DFT (PBEsol) predicts that Cd4Zn6Te3SSe6 (space group Pm) has a crystal density of 5.543 g/cm3, an average nearest-neighbor distance ⟨dNN⟩ of 2.506 angstrom, a unit-cell edge length a of 7.208 angstrom, a unit-cell parameter b of 4.163 angstrom, a lattice constant c of 17.44 angstrom and a β (conventional cell) of 97.83 °.
DFT (PBEsol) gives Hf substituting for V (12-fold site) in V5Se4 (space group I4/m) (1 in 15) an average DOS within approximately ±0.4 eV of the Fermi level of 0.719 states/eV per atom.
EAM (force field) predicts that the (1 0 0) facet of WPd3 (space group Pmmn) (6.8 Å thin film) has a specific surface energy of 1.56 J m-2.
SG4 predicts that a (11-20) film of YPd2Sb (about 11 Å thick (on the ordered crystal's own axes)) has an average DOS within approximately ±0.2 eV of the Fermi level of 0.590 states/eV per atom.
DFT (PBEsol) gives the (1 0 0) facet of ThCr2Si2-type NpFe2Ge2 (4.0 Å thin film) (remark: doubtful: the result may have an error that comes from the set-up or the analysis) a maximum spin magnetic moment on a single atom of 1.247 Bohr magnetons.
WC predicts that a neutral oxygen vacancy defect (site 4 of 8) in MgAl10O16 (space group R3m) (relative to the pure elements, supercell of 27 atoms) (remark: doubtful: it includes the strain energy of another functional's geometry) has an E_f of 6.50 eV.
DFT (PBEsol) predicts that hafnium on the vanadium site in Ta2VSi2 (space group P4/mbm) (1 in every 6 substituted) has a substitution energy of -0.16 eV.
DFT (r2SCAN) gives a neutral titanium vacancy defect (next to 3 C and 2 N) in Ti8C3N4 (space group C2/m) (simulation box of 30 atoms) an average DOS within approximately ±0.4 eV of the Fermi level of 0.304 states/eV per atom.
DFT (PBEsol) predicts that GaFeN2 (space group P-4m2) has an average DOS within approximately ±0.4 eV of the Fermi level of 0.637 states/eV per atom.
HISS gives the (11-20) facet of ZrCuGa (space group P-6m2) (4.1 Å thin film) a work function Φ of 4.14 eV.
DFT (PBEsol) predicts that ZnCdSn2O6 (space group R3) has a V/N of 11.9 Å³/atom.
hybrid DFT (HSE06) predicts that LaCoGa6 (space group P4/mmm) has an average DOS within approximately ±0.4 eV of the Fermi level of 0.275 states/eV per atom.